Computed values

When polar orthorhombic (Pca21) ZrO2 with Ga on 3.12% of the cation sites and Nb on 3.12% of the cation sites (stress-free, one quasi-random Zr30GaNbO64 cell, single domain, axis 1 the long one and 3 along the polarization as counted from fluorite) is calculated with LDA (remark: not checked against measurements), the piezoelectric constant d33 is -3.4 pm/V, the piezoelectric constant d31 is -1.8 pm/V, the piezoelectric constant d32 is -3.1 pm/V, the piezoelectric constant d15 is -2.7 pm/V, the piezoelectric constant d24 is 10.3 pm/V and the piezoelectric constant d33,f of a clamped film (along c) is -5.04 pm/V. When an O atom (bonded to 4 In at 2.16 to 2.22 Å) in amorphous In-Ga-Zn oxide (In:Ga:Zn = 10:1:1) (defect-free, quenched sample 4) is calculated with r²SCAN (remark: such values missed their lab check; a learned potential made the glass), the quadrupole coupling C_Q of ¹⁷O is 2.38 MHz and the field-gradient asymmetry η is 0.60. When TiO2 (rutile) ((111) film strained 50% of the way to the lattice of IrO2, space group C2/m, the ideal rutile cell's axes a ≤ b) is calculated with PBEsol (remark: the same calculation in r2SCAN+rVV10 missed its lab check; r2SCAN+rVV10 missed a lab check of how strain shifts anatase's soft mode; undoped rutile TiO2 comes out much too soft), the soft-mode frequency along a is 88 cm-1, the soft-mode frequency along b is 88 cm-1, the soft-mode frequency along c is 57 cm-1, the soft-mode share of the ionic permittivity along a is 0.27, the soft-mode share of the ionic permittivity along b is 0.27 and the soft-mode share of the ionic permittivity along c is 0.66. When 1,3-dimethylimidazol-2-ylidene adsorbed on amorphous Al2O3 film surface with an areal OH density of 7.2/nm² (1.11 nm² cell) is calculated with r2SCAN+rVV10 (remark: one patch of a glass that a learned potential made; the slab has a lower form), the change in the cell's dipole moment on adsorption (positive if its positive end points outward) is 0.83 e Å, the zero-point correction to the adsorption energy is 0.10 eV and the harmonic entropy of adsorption (250 °C, 1 bar) is -189 J/(mol K).